formula & system & functional & remark & net Mo growth per cycle at 100 °C [atoms/nm²] & net Mo growth per cycle at 200 °C [atoms/nm²] & net Mo growth per cycle at 300 °C [atoms/nm²] & net Mo growth per cycle at 400 °C [atoms/nm²] \\
\hline
thermal ALD of Mo on Mo(321) from Mo(N(CH3)2)4, then H2 & doses: 10 Pa for 2 s then 100 Pa for 10 s, with 5 s purges & a mean-field microkinetic model on RPBE//rev-vdW-DF2 (worse than guessing on published processes) & this model missed its lab check; every site acts as a step edge in the model; the model has no sink for the precursor's carbon, so any that stays limits growth; saturation is unsure, as dense layers rebuild the surface; no growth of Mo, with solid Mo2C favoured; that may be false, as this functional puts deposition too far uphill & 0.00 & 0.00 & 0.00 & 0.00 \\